Simulation summary

compound, space group, case, method, remark, result
InGaZnO4 in a low-density amorphous state at 5.53 g/cm³, -, "In atom (neighbours O at 2.07, 2.12, 2.18 and 2.34 Å; nearest metal Ga at 3.28 Å; 2.12 Å from the defect) with the most spin in its sphere at an O vacancy holding one H (charge 0; as H on metal; the missing O was bonded to 4 In; nearest metals In at 2.1 Å, In at 2.2 Å, In at 2.6 Å, In at 2.7 Å and Ga at 3.6 Å)", LAK on r²SCAN geometries, a learned potential made the glass; this form is never the stable one in HSE06, s-projected atomic spin population (PAW sphere) 0.095 electrons; p-orbital spin population in the atom's PAW sphere 0.090 electrons; nd↑ − nd↓ in the atom's PAW sphere 0.005 electrons
adsorbed NF3 on a fluorinated wz-ZnO (10-10) surface carrying 11.9 F atoms per nm², -, "non-dissociative adsorption, θ = 0.75 nm⁻²", r²SCAN+rVV10, "not checked against measurements; the surface is metastable, as it has a lower form; at best metastable, as a reacted form is lower in r2SCAN+rVV10", E_ads (negative for stable adsorption) -0.36 eV
the Al-terminated θ-CuAl2(110) / one sheet of graphene / Al-terminated θ-CuAl2(110) junction, -, "listed from the bottom up, matched at 1:4:1 surface cells, strained by up to 1.3%, each crystal's close-packed rows turned from the last one's by 28° then 28°, taking the sheet's zigzag rows", vdW-DF-cx, the same calculation in r2SCAN missed its lab check; an idealized interface, work of adhesion (between the graphene and the upper CuAl2) 0.42 J/m²
amorphous HfSiO4, -, "one H2O molecule, at one cell's bottleneck, in a ring of 2 Hf, 5 Si and 7 O atoms, centred 1.46 Å from the nearest atom of the undisturbed glass, closest contact H to O 1.60 Å, at the transition state", r²SCAN+rVV10, "a learned potential made the glass; for the intact gas, which may also react with the glass; a lower path may be missing", "guest harm. vib. freq. (7th highest, glass fixed) 360 cm-1; guest harm. vib. freq. (8th highest, glass fixed) 300 cm-1"
Al substituting for Ni at the NiAl(110)/Si-terminated 3C-SiC(111) coincidence interface, -, "Γ = 1/1.16 nm⁻² (antisite atoms), 10:14 surface-cell registry, azimuthal rotation 10.9°, SiC strained 1.4% and -0.6%", r2SCAN, "not checked against measurements; an idealized interface, with no sites tried inside the SiC; a lower, rearranged form isn't counted; a lower, rearranged form on a fracture surface isn't counted; includes a transfer of charge that parted faces wouldn't have", free-surface segregation energy from a substitutional site in bulk NiAl (negative if bound) (antisite atom on the SiC fracture surface) -0.97 eV
scission of surface-bound Al(CH3)3I into surface-bound Al(CH3)2I and CH3 on Cu(111), -, -, rev-vdW-DF2, this method puts whole depositions too far uphill; an adsorbate has partly split, reaction energy at infinite separation of the adsorbed species -0.33 eV
the gas-phase reaction Ru(Me-amd)2(CO)2 → RuH(Me-amd)(CO)2 + CH3NC(CH3)NCH2, -, "Me-amd: N,N'-dimethylacetamidinate", RPBE//PBE0-D3(BJ), "the same calculation in ωB97M-V missed its lab check on main-group barriers; the saddle lies below the separated products; a bond opens before this saddle, over an unknown barrier", enthalpy of activation at 298 K for a single step 115.5 kJ mol⁻¹
amorphous In-Ga-Zn-O (In:Ga:Zn = 2:1:3), -, "In atom (bonded to 6 O; 3.81 Å from the defect) at interstitial H (charge -1; as H on metal; nearest metals Zn at 1.7 Å, In at 2.0 Å, Zn at 3.0 Å, In at 3.0 Å and Zn at 3.5 Å)", HSE06 on r²SCAN geometries, "such values missed their lab check, which had only other elements; a learned potential made the glass; usually not the lowest form at this charge", quadrupole coupling constant C_Q of ¹¹⁵In 229 MHz
beta-gallium(III) oxide, -, "O_i–Si_Ga complex, charge 0, spin 1/2, on the Ga site with 4 O at a mean 1.84 Å, about C1 symmetry, nucleus: O with 3 Ga at 1.84 to 1.93 Å, 2.18 Å from the atom with the most spin", DD-PBE0 on HSE06 geometries, this charge is never the stable one, isotropic ¹⁷O HFCC -36.9 MHz; ¹⁷O anisotropic HFCC A_aniso (A∥ = A_iso + 2A_aniso) -19.3 MHz; ¹⁷O quadrupole coupling constant 4.90 MHz; spin-up minus spin-down electron count in the atom's Voronoi cell 0.105 electrons
SiOH adsorbed on Mo(111), -, -, RPBE//rev-vdW-DF2, the same calculation in rev-vdW-DF2 missed its lab check, "formation energy relative to H2O(g), SiH4(g) and H2(g) -2.09 eV"
low quartz (silicon dioxide), -, "H_i–V_Si complex, charge 0, spin 1/2, about C1 symmetry, nucleus: O with 1 O at 1.33 Å and 1 Si at 1.71 Å, part of the defect, 1.33 Å from the atom with the most spin", DD-PBE0 on HSE06 geometries, -, isotropic ¹⁷O HFCC -33.5 MHz; ¹⁷O anisotropic HFCC A_aniso (A∥ = A_iso + 2A_aniso) -45.7 MHz; ¹⁷O quadrupole coupling constant -13.5 MHz; spin-up minus spin-down electron count in the atom's Voronoi cell 0.226 electrons
β-silicon nitride, -, "diffusion of N-site O via N vacancies, path: the lowest for long-range travel along one line, charge +2", r2SCAN, a rival form or path lies close; the pair may not be bound; it may have changed its form; not checked against measurements, "Em(ΔV/V0 = -1.5%, hydrostatic strain) 4.918 eV; migration energy at -1% strain under uniaxial stress along [100], most favorable orientation 4.860 eV"
gas-phase ion-pair formation e⁻ + RhCp(PH3) → Rh(PH3)⁺ + Cp⁻ + e⁻, -, -, B2GP-PLYP-D3(BJ)//ωB97X-D3(BJ), not checked against measurements; a ground state's spin is unsure, thermochemical reaction threshold ΔE(0 K) 8.05 eV
NO-covered Co/Si-terminated CoSi(100), -, slab area 1.17 × 10⁻¹⁴ cm² per cell, rev-vdW-DF2, not checked against measurements; lies above a mixture of thinner and denser layers in rev-vdW-DF2, integral adsorption energy per adsorbate at 11.1 nm⁻² (negative if bound) -1.64 eV; integral adsorption energy per adsorbate at 11.9 nm⁻² (negative if bound) -1.54 eV
a polycrystalline CsCl-type IrAl interconnect line with no liner, -, "trench twice as deep as wide, 295 K, diffuse walls, grains as long as the conductor is wide", r²SCAN + a Boltzmann-Landauer line model, not checked against measurements; some of the line model's inputs missed their lab checks; the comparison may favor copper; the functionals differ widely on the bulk resistivity; the grain boundaries' resistance may not be converged, resistance relative to Cu (1 nm liner) for a 10 nm wide trench 8.51; resistance relative to Cu (1 nm liner) for a 20 nm wide trench 9.37; resistance relative to Cu (1 nm liner) for a 50 nm wide trench 7.91
aqueous etch step in which acetic acid breaks the W-O bond of the WO3 model cluster WO2(OH)-OWO2OH, -, "3 additional explicit water molecules, 1 M etchant, pathway in which the metal first binds the incoming group", ωB97M-V/SMD//B3LYP-D4, "this method missed its lab check; no saddle was found, so a constrained structure stands in for it; includes the metal's uptake of water; the metal may hold too few waters; forms with a further bridge, which can be much lower, were left out", "relative electronic energy of TS3 (W-O scission, separated reactants set to zero) -56.9 kJ mol⁻¹"
ordered Hf0.5Zr0.5O2, No. 7, "W_Hf–N_O complex, polar orthorhombic phase, Hf and Zr in alternate (001) planes, charge +1, on the O site with 2 Hf at 2.04 to 2.13 Å and 1 Zr at 2.17 Å, atom: Hf with 6 O at 2.03 to 2.24 Å and 1 N at 2.30 Å, 2.3 Å from the defect", r²SCAN ΔSCF, "such values missed their lab check, which had only other elements; the frozen core may make Hf's shifts 10 to 20% too large", binding-energy shift of the Hf 4f photoemission peak from its position in the defect-free material 0.13 eV; Hf 4f initial-state CLS vs. defect-free bulk 0.19 eV; ΔEB(Hf 4f) due to final-state effects (vs. the pristine host) -0.06 eV
fluorine-passivated Si(100)-2×1 surface with a single F on every dimer atom, -, "Zr atom (in Cl3Zr; bonded to 3 Cl, and to 3 F of the surface) of reacted ZrCl4 (split into Cl3FZr (with F from the slab, on F) and Cl (on Si)), coverage 0.85 × 10¹⁴ cm⁻²", r²SCAN+rVV10, other products may be lower, minimum bond distance r_min(Zr–Cl) 2.33 Å; distance from Zr to its farthest bonded Cl neighbor 2.35 Å; length of the shortest bond from zirconium to surface fluorine 1.94 Å; d_max(Zr–F_surf) 2.63 Å; perpendicular height above the outermost heavy atom of the adsorbate-free substrate 1.4 Å
clean (0001) facet of Ru, -, "reaction [CHO2]* + Hf(NMe2)4 → NMe2* + [CHO2]Hf(NMe2)3* (Hf(NMe2)4 = tetrakis(dimethylamido)hafnium) at a full inhibitor layer of HCOOH (bound by HCOOH → CHO2* + ½ H2; 7.6 per nm²), 1.57 nm² of surface per supercell", rev-vdW-DF2//r²SCAN+rVV10, not checked against measurements; includes a rearrangement of the surface, "reaction energy before product desorption, relative to the separated reactants -0.25 eV"
outward diffusion of N at the Si-terminated MnP-type RhSi(011) surface, -, "axes b < a < c, 1.3 N atoms/nm², from its most stable site up to 2.15 Å deep to that on the surface", RPBE + harmonic transition-state theory on rescaled rev-vdW-DF2 geometries and vibrations, not checked against measurements, base-10 logarithm of the rate constant in s⁻¹ at 200 °C 7.1; base-10 logarithm of the rate constant in s⁻¹ at 300 °C 8.2; base-10 logarithm of the rate constant in s⁻¹ at 400 °C 8.9
bare Co(0001), -, "surface Co atom (bonded to 9 Co, and to As of the adsorbate; level with the adsorbate-free surface's top heavy atom; one of 2 alike) beside reacted AsH3 (split into As (on Co) and 3 × H (on Co)), coverage 1.19 per nm²", r²SCAN ΔSCF on r²SCAN+rVV10 geometries, "its lab check passed, but had no case like this; its calibration, in a metal, may not carry over; other products may be lower; about the mean of a spin-split line", Co 2p3/2 core-level binding energy relative to EF (calibrated against one experimental peak) 778.37 eV
Si–H bond cleavage in Si(OH)2F-H by HF in aqueous solution, -, "3 additional explicit water molecules, 1 M etchant, associative mechanism", ωB97M-V/C-PCM//B3LYP-D4, this method missed its lab check, "maximum Gibbs energy rise from the reactants or any minimum to a later transition state at 25 °C 75.7 kJ mol⁻¹; log₁₀(k_TST/s⁻¹) per bond (25 °C, [etchant] = 1 M) -0.5"
reaction TiCl* + H* → Ti* + HCl* on Si/Ti-terminated C54-TiSi2(131) (axes a < b < c), -, -, RPBE//rev-vdW-DF2, "freeing the products takes more than this barrier; no saddle, and the path may rise further; a reactant or product has no intact minimum", energy barrier of the proposed pathway from the isolated adsorbed reactants 2.01 eV
"wz-GaN:Be,Si with 12.5% Be and 12.5% Si as percentages of all cation sites", -, "cell and ions relaxed to zero stress, single Ga36Be6Si6N48 SQS cell", LDA, not checked against measurements, unit-cell dimension a 3.081 Å; unit-cell edge c 5.024 Å